Within r2SCAN+rVV10, GeInPt(111) surface [F-43m] is found to have a surface energy of 1.05 J m⁻².

The (10-11) surface of 15R-ZnS [R3m] was studied in r2SCAN+rVV10, where its surface energy equals 0.76 J m⁻².

Within r²SCAN, O4SiSn(112) surface [I-4] is found to have a surface energy of 0.86 J m⁻².

Within r²SCAN, CdPdY4(211) surface [F-43m] is found to have a surface energy of 1.17 J m⁻².

Within r2SCAN+rVV10, MgNa2SnTe4(110) surface [I-42m] (remark: may be polar) is found to have a surface energy of 0.62 J m⁻².

The (110) surface of HoTl [Pm-3m] was studied in r²SCAN, where its surface energy equals 0.84 J m⁻².

MoRu8(411) surface [I4/mmm] was studied in r²SCAN, where its surface energy equals 2.80 J m⁻².

CoSb3Th5(10-10) surface [P6_3/mcm] was studied in r2SCAN+rVV10, where its surface energy equals 1.10 J m⁻².

Within r²SCAN, Co5Ni3(221) surface [Cmmm] is found to have a surface energy of 2.27 J m⁻².

The (010) surface of Zr2TaC2 [C2/c] was studied in r²SCAN, where its surface energy equals 2.56 J m⁻².

Within r²SCAN, AgCdGaTe3(105) surface [I-42d] (remark: perhaps lowered by a distortion) is found to have a surface energy of 0.30 J m⁻².

Within r²SCAN, Al2Ni6Y3(510) surface [Im-3m] (NM calculation) is found to have a surface energy of 1.70 J m⁻².

Within r²SCAN, Sc2SrTe4(100) surface [Pnma] is found to have a surface energy of 0.40 J m⁻².

α-bismuth tantalate(010) surface was studied in r²SCAN (remark: may be polar), where its surface energy equals 1.56 J m⁻².

Within r²SCAN, Ga16Pd3Y4(203) surface [P4/mmm] is found to have a surface energy of 1.05 J m⁻².

Within r2SCAN+rVV10, the (31-2) surface of Cu2ZnSnTe2Se2 [C2] is found to have a surface energy of 0.55 J m⁻².

Ca2PSb3Si2(11-2) surface [C2] was studied in r²SCAN (remark: may be polar), where its surface energy equals 0.57 J m⁻².

Within r²SCAN, the (001) surface of Lu2ZrO5 [P-1] is found to have a surface energy of 1.21 J m⁻².

Within r2SCAN+rVV10, Al2S6Zn3(10-10) surface [R3] is found to have a surface energy of 0.78 J m⁻².

Within r²SCAN, wurtzite gallium nitride(11-20) surface is found to have a surface energy of 1.96 J m⁻².

Within r²SCAN, FeO6Sr2Ta(112) surface [P2_1/c] is found to have a surface energy of 1.27 J m⁻².

Within r2SCAN+rVV10, the (10-1) surface plane of barium disulfide (BaS2) [C2/c] is found to have a surface energy of 0.36 J m⁻².

BiHgNa3(01-12) surface [R3m] was studied in r2SCAN+rVV10 (remark: may be polar), where its surface energy equals 0.40 J m⁻².

Fe3MnTa2(11-22) surface [P6_3/mmc] was studied in r²SCAN, where its surface energy equals 2.79 J m⁻².